DFT results

## Zn4GeSiO8 (I-4)
SevenNet-l3i5+D3(BJ) (machine-learned potential) results
min. optical phonon freq. at Γ (imag. as negative): 92.92 cm-1

## ZrTi₇N₄ (Amm2, no. 38), -2% uniaxial deformation along [001]
DFT (PBE) results
min. optical phonon freq. at Γ (imag. as negative): 71.93 cm-1

## BaPbAsI (Pmm2, no. 25)
rev-vdW-DF2 results
min. optical phonon freq. at Γ (imag. as negative): -31.66 cm-1

## GaB₅P₆ (P31m, no. 157)
DFT (PBE) results
min. optical phonon freq. at Γ (imag. as negative): 159.3 cm-1

## Ti (P6/mmm)
CHGNet 0.3.0 (machine-learned potential) results
min. optical phonon freq. at Γ (imag. as negative): -47.73 cm-1

## SnSiC₂ (P-4m2, no. 115)
DFT-LDA results
min. optical phonon freq. at Γ (imag. as negative): 236.8 cm-1

## wurtzite boron phosphide (P6₃mc, no. 186)
DFT (PBEsol) results
min. optical phonon freq. at Γ (imag. as negative): 209.6 cm-1
orientationally averaged electronic relative permittivity εr,∞: 9.261
experimental value: BP (zincblende, F-43m): electronic permittivity 8.6

## Ga₃Al₂BN₆ (P3m1, no. 156)
PET-OMAD-S (machine-learned potential) results
min. optical phonon freq. at Γ (imag. as negative): 79.69 cm-1

## cesium dihydrogen arsenate (CsH₂AsO₄) (P2₁, no. 4)
MACE-MPA-0 (machine-learned potential) results
min. optical phonon freq. at Γ (imag. as negative): 23.02 cm-1

## wurtzite cadmium selenide
DFT (PBE) results
min. optical phonon freq. at Γ (imag. as negative): 35.12 cm-1

## NiTi (P21/m), -3% biaxial strain in the (010) plane
PET-MAD-S 1.6 (machine-learned potential) results
min. optical phonon freq. at Γ (imag. as negative): 149.6 cm-1

## cooperite (platinum(II) sulfide), +1.5% biaxial strain parallel to (001)
PET-MAD-S 1.6 (machine-learned potential) results
min. optical phonon freq. at Γ (imag. as negative): 106.5 cm-1

## K₄BiNbCl₁₂ (R-3m, no. 166)
MACE-MPA-0 (machine-learned potential) results
min. optical phonon freq. at Γ (imag. as negative): -60.25 cm-1

## copper aluminum ditelluride (CuAlTe₂) (P3m1, no. 156), at p = 2 GPa
MACE-MPA-0 (machine-learned potential) results
min. optical phonon freq. at Γ (imag. as negative): 37.25 cm-1

## Cd₆S₅Se (P-4m2, no. 115)
DFT (PBEsol) results
min. optical phonon freq. at Γ (imag. as negative): 33.66 cm-1

## tungsten mononitride (WN) (P6₃mc, no. 186)
DFT (PBEsol) results
min. optical phonon freq. at Γ (imag. as negative): 84.52 cm-1

## cubic perovskite CsCdF3 (Pm-3m)
DFT (PBEsol) results
min. optical phonon freq. at Γ (imag. as negative): 77.25 cm-1

## NaCl-type lanthanum antimonide, +0.5% biaxial strain parallel to (001)
PET-OMat-S (machine-learned potential) results
min. optical phonon freq. at Γ (imag. as negative): 103.3 cm-1

## beta-quartz silica, +1% biaxial strain parallel to (0001)
non-SCC DFTB (tight binding) results
min. optical phonon freq. at Γ (imag. as negative): -32.49 cm-1

## Ga₅P₃As₂ (R3m, no. 160)
DFT (PBE) results
min. optical phonon freq. at Γ (imag. as negative): 47.39 cm-1

## Ba₂TiNbO₆ (P4/mmm, no. 123), at p = 5 GPa
DFT (PBEsol) results
min. optical phonon freq. at Γ (imag. as negative): 104.2 cm-1

## CdI2-type hafnium diselenide, at p = 4 GPa
vdW-DF-C09 results
min. optical phonon freq. at Γ (imag. as negative): 106.4 cm-1

## Mg₄SnSeTe₄ (R3m, no. 160)
PET-OMAD-S (machine-learned potential) results
min. optical phonon freq. at Γ (imag. as negative): 43.54 cm-1

## WMoS₄, 2D form
DFT-LDA results
min. optical phonon freq. at Γ (imag. as negative): 146.0 cm-1